DFT results

Q: What does r2SCAN give for γ-TiCu (P4/nmm) (+1.5% shear strain between [110] and [001])?
A: The average nearest-neighbor distance is 2.560 Å, the shortest Ti–X distance (X in the first shell) is 2.603 Å and the longest Ti bond length in the first coordination shell is 3.147 Å.

Q: What does HSE06 give for Y2TiPd6 (P6/mmm) (remark: doubtful)?
A: The average DOS within approximately ±0.2 eV of the Fermi level is 0.476 states/eV per atom and the largest atomic spin magnetic moment is 1.121 μB.

Q: What does HSE06+D3(BJ) give for C4H9NO2Se (P-1) (-0.5% uniaxial strain along [010]) (remark: doubtful)?
A: The me* is 1.94 mₑ.

Q: What does SevenNet-0 (machine-learned potential) give for SrHOBr (P6_3mc)?
A: The lowest optical phonon frequency at Γ (imaginary shown as negative) is 33.87 cm⁻¹.

Task: estimate the rev-vdW-DF2 result for ordered HfS1.2Te0.8 (P3m1).
Answer: volume 25 Å³/atom

Q: What does HSE06 give for PbCd2SSe2 (Cm) (on the lattice of HgCd2SSe2)?
A: The me* is 0.52 mₑ.

Q: What does r2SCAN+SOC give for Zr3TiPt4Pd8 (I4/mmm)?
A: The average DOS within approximately ±0.4 eV of the Fermi level is 0.506 states/eV per atom.

Q: What does SevenNet-0 (machine-learned potential) give for CaOsF6 (R-3m) (remark: without LO-TO splitting)?
A: The top zone-centre optical mode is 577 cm⁻¹.

Q: What does r2SCAN give for LuScTa2N4O2 (Fmm2) (remark: doubtful)?
A: The me* is 0.59 mₑ.

Task: estimate the r2SCAN result for MnN (I4/mmm) (-1% biaxial strain in the (001) plane).
Answer: magnetic moment per atom 0.0 μB/atom

Task: estimate the vdW-DF-C09 result for NaAlS2 (R3m) (remark: doubtful: it includes the strain energy of another functional's geometry).
Answer: enthalpy of formation -1.3 eV per atom

Task: estimate the PBEsol result for KSiN5O2 (P21/c).
Answer: crystallographic density Dx 1.974 g/cm3, average nearest-neighbor distance 1.497 Å, a 4.346 Å, unit cell dimension b 14.37 Å, lattice parameter c 9.124 Å and lattice angle β of the conventional cell 92.82 °

Task: estimate the PBEsol result for Gd4BiSbN4 (P4/mmm) (on the lattice of Gd4BiSbO4).
Answer: magnetic moment per atom 2.5 μB/atom

Task: estimate the BEEF-vdW result for Ag3Mn3VS8 (R-3m) (+1.5% biaxial strain in the (0001) plane, other dimensions held).
Answer: magnetic moment per atom 0.9 μB/atom

Task: estimate the r2SCAN+rVV10 result for Ti2NbMoS8 (Pmm2) (-2% uniaxial strain along [100]).
Answer: average DOS within approximately ±0.4 eV of the Fermi level 0.368 states/eV per atom, strain energy 4.449 meV per atom and uniaxial normal stress (compression negative) -3.583 GPa

Task: estimate the GLLB-SC result for Cs3K2AuBi2 (R-3m) (+3.6% shear strain between [0001] and [11-20]).
Answer: calculated minimum vertical band gap 2.082 eV

Task: estimate the LDA result for NbW7 (P4/mmm) (+3.6% uniaxial strain along [110]).
Answer: calculated E_gap 0.0 eV

Q: What does HSE12s give for Pd4CoNi4 (I4/mmm)?
A: The average DOS within approximately ±0.2 eV of the Fermi level is 0.251 states/eV per atom, the spin polarisation in the vicinity of the Fermi level is -20.49 % and the largest atomic spin magnetic moment is 2.572 μB.

Q: What does AM05 give for Hf2CoNiSi2Ge2 (Pm) (Pm order with 75% unlike pairs)?
A: The average DOS within approximately ±0.4 eV of the Fermi level is 0.423 states/eV per atom.

Task: estimate the r2SCAN result for YMnC2 (Cmcm) (spins up-up-down-down) (remark: doubtful).
Answer: energy relative to the ferromagnetically initialized state 112.7 meV per Mn atom

Q: What does optB88-vdW give for GaBP2 (P-4m2) (on the lattice of GaBAs2)?
A: The Hill-averaged shear modulus GH is 59.88 GPa, the Young's modulus (Voigt–Reuss–Hill average) is 128.6 GPa, the elastic tensor component C11 is 131.6 GPa, the elastic tensor component C12 is 1.84 GPa and the elastic tensor component C13 is 13.48 GPa.

Q: What does r2SCAN give for Cu2ZnO4 (I41/a)?
A: The calculated minimum vertical band gap is 0.862 eV.

Q: What does HSE06 give for SrCaSnPbTe4 (P2/m) (+3% uniaxial strain along [010], other dimensions held)?
A: The calculated E_gap is 1.7 eV.

Task: estimate the r2SCAN result for Ta4Mo3 (R3m).
Answer: crystallographic density Dx 14.20 g/cm3, average nearest-neighbor distance 2.742 Å, a 4.578 Å, lattice parameter c 19.55 Å and minimum distance from Mo to any other atom 2.702 Å